Tl2HgSnTe4 (I-42m) | PBEsol | formation enthalpy -0.21 eV/atom
pseudobrookite Sc2TiO5 | HSE06 | formation enthalpy -3.57 eV/atom
tetragonal Hf4MnRh3 (#123) | HSE06 (remark: doubtful: it includes the strain energy of another functional's geometry) | formation enthalpy -0.66 eV/atom
monoclinic Mn2CoS6 (#12) | rVV10 | formation enthalpy -0.60 eV/atom
cubic Sc2IrCo (#225) | optB88-vdW (remark: doubtful: it includes the strain energy of another functional's geometry) | formation enthalpy -0.83 eV/atom
orthorhombic Ir5RhCo10 (#21) | PBEsol | formation enthalpy 0.04 eV/atom
tetragonal TaSn2 (#140) | PET-OMat-S (machine-learned potential) | formation enthalpy 0.01 eV/atom
SrCa3Ag2Pd2 (P-4m2) | MACE-MPA-0 (machine-learned potential) | formation enthalpy -0.47 eV/atom
orthorhombic Pd5Zn2Si (#55) | r2SCAN | formation enthalpy -0.61 eV/atom
orthorhombic ScNiP (#62) | PBEsol | formation enthalpy -1.30 eV/atom
monoclinic HfZrTi4N6 (#8) | r2SCAN | formation enthalpy -1.95 eV/atom
PtSnSe (Pca21) | mBEEF (remark: doubtful: it includes the strain energy of another functional's geometry) | formation enthalpy -0.58 eV/atom